Computed values

formula  symmetry  system  theory  remark  result
Heusler SnMnNi₂(110) surface  Fm3̄m  6.3 Å film  PBEsol  -  surface energy γ 1.51 J m⁻²
TiHfSr₂O₆  I4/m  -  MACE-MPA-0 (machine-learned potential)  without LO-TO splitting  top zone-centre optical mode 795 cm⁻¹
lithium nitride hydride  I4₁/a  carbon substitutional on nitrogen, 1 in 10  PBEsol  doubtful  calculated maximum gap around the Fermi energy 1.151 eV
GeSi₃O₈  Cmmm  neutral missing oxygen atom (site 2 of 3), 24-atom cell  HSE06@PBE  -  calculated maximum gap around the Fermi energy 4.148 eV; calculated highest occupied to lowest unoccupied eigenvalue gap 4.148 eV